Calculations on AgIn₅ in P4/mmm, #123 with r2SCAN yield an energy above the convex hull of 47 meV atom⁻¹.

Calculations on VZn₂ in I4/mmm, #139 with r2SCAN yield an energy above the convex hull of 1 meV atom⁻¹.

With r2SCAN+rVV10, we obtain for Ba4AuAsI2 in P2/m an energy above the convex hull of 44 meV atom⁻¹, a cohesive energy of the solid of 3.77 eV/atom, a N(E_F) of 0.21 per eV per atom, a Sommerfeld parameter γ from the bare DOS at E_F of 3.92 mJ/(mol K²), a crystallographic density D_x of 5.42 g/cc and a ΔH_f (incl. SOC) of -1.437 eV/atom.

With r2SCAN, we obtain for PdAuF₅ in C2/c, #15 an energy above the convex hull of 109 meV atom⁻¹.

With r2SCAN, we obtain for YRh₂Sn in P6₃/mmc, #194 an energy above the convex hull of 39 meV atom⁻¹.

With r2SCAN, we obtain for Y₇AsP₅ in Cmcm, #63 an energy above the convex hull of 1 meV atom⁻¹, a N(E_F) of 0.31 per eV per atom and a Sommerfeld parameter γ from the bare DOS at E_F of 9.4 mJ/(mol K²).

Calculations on Rb8I3Cl4 in C2/m with r2SCAN+rVV10 yield an energy above the convex hull of 61 meV atom⁻¹, a cohesive energy of the solid of 2.92 eV/atom, a crystallographic density D_x of 2.99 g/cc and a ΔH_f (incl. SOC) of -1.834 eV/atom.

With r2SCAN, we obtain for V6Ru5Pt in Immm an energy above the convex hull of 84 meV atom⁻¹, a cohesive energy of the solid of 5.74 eV/atom, a N(E_F) of 0.98 per eV per atom, a Sommerfeld parameter γ from the bare DOS at E_F of 27.6 mJ/(mol K²), a crystallographic density D_x of 10.17 g/cc and a ΔH_f (incl. SOC) of -0.302 eV/atom.

Calculations on Ba₂Rh₃ in Cmce, #64 with r2SCAN yield an energy above the convex hull of 3 meV atom⁻¹.

With r2SCAN, we obtain for MoNiAsO in Pmmn, #59 an energy above the convex hull of 371 meV atom⁻¹, a cohesive energy of the solid of 4.60 eV/atom, a N(E_F) of 0.40 per eV per atom, a Sommerfeld parameter γ from the bare DOS at E_F of 3.80 mJ/(mol K²) and a crystallographic density D_x of 8.48 g/cc.

Calculations on Ho₆CoTe₂ in P-62m, #189 with r2SCAN+rVV10 yield an energy above the convex hull of 11 meV atom⁻¹.

Calculations on Sr₂Rh₄GeAs₃ in P-4m2, #115 with r2SCAN yield an energy above the convex hull of 60 meV atom⁻¹.